{"formula": "Br-covered InP(110) at a coverage of 4.1 Br atoms/nm², starting from the clean surface", "case": "1.47 nm² cell", "xc": "r²SCAN+rVV10", "remark": "a rebuilt layer, which a real surface needn't reach", "Q_Bader (mean) of added Br bound to 1 In [e]": -0.55, "average Br-In distance for added Br with 1 bonded In neighbors [Å]": 2.555}
{"formula": "rocksalt magnesium monoxide", "case": "Ag dopant on a Mg site, charge +2, spin 1/2, about D4h symmetry, nucleus: Mg with 6 O at 2.04 to 2.11 Å, 4.28 Å from the atom with the most spin, mean of 2 alike", "xc": "DFT-HSE06", "²⁵Mg nuclear quadrupole coupling constant [MHz]": 0.49, "Voronoi spin population of the atom [electrons]": 0.008, "p-orbital spin population in the atom's PAW sphere [electrons]": 0.002, "integrated d spin density inside the atomic PAW sphere [electrons]": 0.002}
{"formula": "hydroxylated wurtzite ZnO(0001), with 5.6 bridging OH per nm²", "case": "Si atom (bonded to 3 H and Si, and to O of the surface) of intact adsorbed Si2H6, coverage 0.92 per nm²", "xc": "r²SCAN on r²SCAN+rVV10 geometries", "remark": "the slab has an unscreened polarization field; at best metastable, as a reacted form is lower; a bond of the surface opens", "Si Bader charge (ground state) [e]": 2.56, "final-state Bader charge of Si, including the core-hole charge [e]": 1.49, "change in adsorbate Bader electron population from the ground state to the core-hole state (overestimates electron transfer)": 0.40}
{"formula": "wet-chemical oxidation of the Ge-Si bond in native-oxide-capped SiGe (Ge(OSiH3)2(SiH3)-SiH3 cluster) by aqueous H2O2", "case": "3 further explicit waters, etchant at 1 mol/L, multistep oxidation", "xc": "r²SCAN-D4/SMD//B3LYP-D4", "remark": "this method missed its lab check; no saddle was found, so a constrained structure stands in for it; in ωB97M-V/SMD it lies below a neighboring minimum, so is no barrier from that side", "Gibbs free energy change ΔG on going from the separated reactants to the second TS (Ge–Si scission) at 25 °C [kJ/mol]": 65.9}
{"formula": "InGaZnO4", "sg": "P2/m", "case": "N on O's site next to a vacancy of Zn, with its cations ordered, on the O site with 2 Ga + 2 Zn neighbours at a mean 1.99 Å, net spin 2 μB at charge +1 and 1 μB at charge 0", "xc": "DD-r²SCAN", "remark": "one charge is never the lowest (negative U); such barriers missed their lab check, and real ones can be far lower", "classical activation energy for electron capture at charge +1, from the CC diagram [eV]": 0.03, "Marcus activation energy for electron capture by the defect in charge state +1 [eV]": 0.02, "ΔEb for h⁺ capture (Marcus), initial charge state 0 [eV]": 0.36}
{"formula": "(101) face of α-cristobalite (SiO2) bearing 4.9 single silanols (≡Si–OH) per square nanometre", "case": "reaction O-In(acac)2* + H2O → O-In(OH)(acac)* + Hacac (co-reactant's ligand exchange; following O-H* + In(acac)3 → O-In(acac)2* + Hacac; the grafted In is bonded to one O and one OH of the surface), 1.63 nm² cell", "xc": "HSE06-D3(BJ)//r²SCAN+rVV10", "remark": "r2SCAN+rVV10 missed its lab check on barriers; a higher saddle may lie on the way; a lower path may exist", "E_act (adsorbed reactants → TS) [eV]": 1.04, "ETS relative to the separated reactants [eV]": 0.18, "reverse activation barrier Ea,r with respect to the adsorbed products [eV]": 0.04}
{"formula": "RhCl(PF3)2 on Rh(100)", "xc": "detailed balance with unit sticking on optB88-vdW//rev-vdW-DF2", "remark": "the same calculation in rev-vdW-DF2 missed its lab check on binding energies; a bond is so stretched that an adsorbate may be little more than its pieces; some starts fell apart, so it may be short-lived", "log₁₀ of the desorption rate coefficient in s⁻¹ at 200 °C": -24.5, "log₁₀ of the desorption rate coefficient in s⁻¹ at 300 °C": -17.3, "log₁₀ of the desorption rate coefficient in s⁻¹ at 400 °C": -12.2}
{"formula": "zincblende zinc monoselenide", "sg": "#216", "case": "Sn dopant on a Se site, neutral, 2 unpaired electrons", "xc": "DFT-r2SCAN", "remark": "rough, as its electronic state depends on the k-points", "off-center displacement of Sn [Å]": 0.05}
{"formula": "TiSi2 (titanium disilicide)", "sg": "#63", "case": "vanadium dopant on a Si site, the lowest of the inequivalent sites, rich limits set by the pure elements or spontaneous vacancies, ignoring other compounds", "xc": "PBEsol on r²SCAN geometries", "remark": "not checked against measurements", "V impurity formation energy in the Ti-rich limit, referenced to bulk V [eV]": -0.16, "V impurity formation energy in the Si-rich limit, referenced to bulk V [eV]": 0.84}
{"formula": "HfZrO4 (hafnium zirconate)", "sg": "#7", "case": "O self-interstitial, net spin 0 μB at charge 0 and 1 μB at charge -1", "xc": "DFT-HSE06", "remark": "a lower electronic state was found; one charge is never the lowest (negative U); the host also self-traps holes; such barriers missed their lab check, and real ones can be far lower", "classical barrier to hole trapping by the defect in charge state -1, from configuration-coordinate curves [eV]": 0.00}
{"formula": "amorphous In-Zn-O with In:Zn = 1:3", "case": "Zn atom (bonded to 4 O at 1.94 to 2.03 Å), defect-free, quenched sample 7", "xc": "HSE06 on r²SCAN geometries", "remark": "such values missed their lab check; a learned potential made the glass", "⁶⁷Zn quadrupole coupling C_Q (eQV_zz/h) [MHz]": -11.0}
{"formula": "C on O's site with added H near the interface of amorphous SiO2 on β-Ga2O3(-201)", "case": "3.2 Å into the β-Ga2O3 from interface 1", "xc": "DFT-r2SCAN", "remark": "one site in one model; includes a wider rearrangement of the stack; an unsure charge correction; the passivant doesn't stay bonded at the defect; its depth differs with its charge; not checked against measurements", "passivation reaction energy (negative if exothermic) exchanging atoms with H2 molecules (Fermi level at mid-gap of β-Ga2O3) [eV]": -2.29}
{"formula": "inward diffusion of C at the N-terminated ε-TaN(10-11) surface", "case": "1.2 C atoms/nm², from its most stable site on the surface to that up to 2.15 Å deep", "xc": "rev-vdW-DF2", "remark": "not checked against measurements", "overall energy barrier without zero-point correction [eV]": 1.81}
{"formula": "amorphous GeSe2", "case": "one CO molecule, at one cell's lowest site, centred 3.41 Å from the nearest atom of the undisturbed glass, closest contact C to Se 3.16 Å", "xc": "PBE0-D3(BJ) on r²SCAN+rVV10 geometries", "remark": "not checked against measurements; a learned potential made the glass", "energy of solution from the gas phase (negative if energetically favourable) [eV]": -0.34}
{"formula": "InAs(110) surface, no adsorbates or surface termination groups", "case": "reaction InMe3 → InMe2* + Me* (dissociative adsorption), 1.57 nm² cell", "xc": "r²SCAN+rVV10", "remark": "not checked against measurements", "adsorption energy prior to reaction, negative for binding [eV]": -1.26, "energy of the product relative to the separated reactants [eV]": -1.51}
{"formula": "the reaction chd* → cyclo[CH2CHCHCHCHCH]* + H* on Ru(0001) precovered with 2.9 PF3 per nm²", "case": "1.02 nm² cell, chd: 1,3-cyclohexadiene", "xc": "rev-vdW-DF2", "remark": "this method missed its lab check on clean surfaces' barriers", "ETS − EIS, with the adsorbed reactant as initial state [eV]": 0.06, "TS energy shift, covered minus clean surface, gas-referenced [eV]": 0.08}
{"formula": "amorphous In-Ga-Zn oxide (In:Ga:Zn = 5:1:6)", "case": "Zn atom (bonded to 5 O at 1.97 to 2.20 Å), defect-free, quenched sample 5", "xc": "HSE06 on r²SCAN geometries", "remark": "such values missed their lab check; a learned potential made the glass", "⁶⁷Zn quadrupole coupling C_Q (eQV_zz/h) [MHz]": 7.4}
{"formula": "amorphous phase of MgSiO3", "case": "reaction Mg-O + H2 → Mg-H + H-O of one molecule with one Mg-O bond, at one 2.02 Å bond picked for a low product, with the attacked Mg bonded to 5 O, and the leaving O to 1 Si and 2 Mg at angles of 91° and 137° to the bond", "xc": "transition-state theory on r²SCAN+rVV10", "remark": "not checked against measurements; a learned potential made the glass; other bonds change too; may be several orders of magnitude too high; the search is unsure in glasses with a metal; no tunnelling or back reaction", "log10 of the rate constant in s⁻¹ from the pre-reaction complex at 25 °C": -24.9}
{"formula": "Si(100)-(2×1) slab fully Cl-capped at the dimers, one Cl per dimer atom", "case": "etch step (*Si)2(*SiCl)SiCl + H(g) → (*Si)(*SiCl)SiHCl + *Si• (H• breaking the Si-Si back bond), 1.18 nm² cell", "xc": "rev-vdW-DF2//r²SCAN+rVV10", "remark": "r2SCAN+rVV10 missed its lab check on barriers; semilocal DFT tends to lower or remove radicals' barriers; the saddle may be that of another motion", "E(TS) − E(adsorbed state) [eV]": 0.01, "TS energy relative to separated reactants [eV]": -0.06, "energy barrier for the back reaction [eV]": 0.92, "overall barrier (largest rise from any state to a later one) [eV]": 0.01}
{"formula": "a Ge dangling bond (backed by two Ge and one O) near the interface of SiO2 on Ge(001)", "case": "0.6 Å into the Ge from interface 1", "xc": "DFT-HSE06", "remark": "one site in one model; a metastable level; this method failed its lab check on Si and SiC", "E_CBM(Ge) − ε(+1/0) [eV]": 0.53, "E(+1/0) − EV, with EV of amorphous SiO2 [eV]": 3.52, "EC − Et (+1/0, a-SiO2) [eV]": 3.95, "E_CBM(Ge) − ε(0/-1) [eV]": 0.63}
{"formula": "VSi2 (vanadium disilicide)", "sg": "#180", "case": "nitrogen trapped by the silicon vacancy, N next to 1 Si and 3 V, including the vacancy's formation, N taken from N2 gas, removed Si referred to the pure element", "xc": "r²SCAN+rVV10 on rescaled r²SCAN geometries", "remark": "not checked against measurements", "E_sol (no ZPE) [eV]": 2.53, "solution energy including r2SCAN zero-point energy [eV]": 2.54}
{"formula": "HfO2", "sg": "Pca21", "case": "La on Hf's site next to interstitial H, charge -1, spin 1/2, about C1 symmetry, nucleus: O with 1 H at 1.61 Å, 2 Hf at 2.03 to 2.09 Å and 1 La at 2.26 Å, 1.61 Å from the atom with the most spin", "xc": "DFT-HSE06", "remark": "this charge is never the stable one; the electron may be partly the host's own", "smallest-magnitude principal value of the ¹⁷O hyperfine tensor [MHz]": -54.9, "intermediate-magnitude principal value of the ¹⁷O hyperfine tensor [MHz]": -55.0, "¹⁷O principal hyperfine coupling constant (largest in magnitude) [MHz]": -181, "A_iso^core(¹⁷O) [MHz]": 35.1}
{"formula": "a-SiOₓ, x = 1.5, with a single Ti interstitial", "case": "charge +3, Fermi level at mid-gap, mean over cells' lowest sites", "xc": "HSE06 on r²SCAN geometries", "remark": "not checked against measurements; the glass is a bond-switching model; the glass settled further in some cells", "formation energy with μ_Ti set to the energy of an isolated Ti atom [eV]": 1.13}
{"formula": "gaseous NbF5(SMe2)", "case": "name: (dimethyl sulfide)pentafluoroniobium", "xc": "binary-encounter-Bethe (BEB) theory on G0W0 levels//ωB97X-D3(BJ)", "remark": "not checked against measurements", "total electron impact ionisation cross-section at 100 eV [Å²]": 18.9, "total electron impact ionisation cross-section at 200 eV [Å²]": 16.3, "total electron impact ionisation cross-section at 500 eV [Å²]": 10.3, "total electron impact ionisation cross-section at 1000 eV [Å²]": 6.43}